monoclinic Cl₄Sn in P2/c, monoclinic, biaxial ε∥ = +2.4%, (001) plane by PBE+D3(BJ) -> electron effective mass m* 0.82 mₑ
orthorhombic Ba₃O₉Ti₂Zr in Cmmm, orthorhombic, biaxial ε∥ = -2.4%, (001) plane by PBE -> electron effective mass m* 0.65 mₑ
tetragonal O₆TeW in P4mm, tetragonal by LDA -> electron effective mass m* 0.30 mₑ
monoclinic Ge₂Sc₂Te₅ in Cm, monoclinic by vdW-DF (remark: doubtful) -> electron effective mass m* 1.30 mₑ
trigonal Ge₂SbScSe₅ in P3m1, trigonal by rev-vdW-DF2 (remark: doubtful) -> electron effective mass m* 0.58 mₑ
orthorhombic AgBr₂F₂Sb in Pmn2₁, orthorhombic by PBE+D3(BJ) -> electron effective mass m* 0.36 mₑ
Ca5ZnO6 in P-6m2 by r2SCAN -> electron effective mass m* 0.49 mₑ
trigonal Mg₈S₄Se₃Te in P3m1, trigonal, +2.25% equibiaxial strain in (0001), other strain components zero by PBE -> electron effective mass m* 0.22 mₑ
BaNa2S2 in P-3m1 by PBE -> electron effective mass m* 0.30 mₑ
GeSi3O8 in C2/m by LDA -> electron effective mass m* 0.48 mₑ
trigonal Al₂Ga₃InN₆ in P3m1, trigonal by PBE+D3 -> electron effective mass m* 0.19 mₑ
trigonal AlN₂Y in P3m1, trigonal, biaxial ε∥ = -0.8%, (0001) plane by PBE -> electron effective mass m* 0.33 mₑ
Cs2PdF6 in Fm-3m, +2% uniaxial strain along [111], other dimensions held by r2SCAN -> electron effective mass m* 3.38 mₑ
orthorhombic Ga₂In₂SeTe₃ in Fmm2, orthorhombic, biaxial ε∥ = +3%, (100) plane by r2SCAN+rVV10 -> electron effective mass m* 0.21 mₑ
Hf3TiO8 in P4/mmm, on the lattice of Hf3ZrO8 by PBEsol (remark: doubtful) -> electron effective mass m* 1.59 mₑ
monoclinic CdO₄Zn₃ in Cm, monoclinic, uniaxial [100] strain of +2%, laterally clamped by GLLB-SC -> electron effective mass m* 0.19 mₑ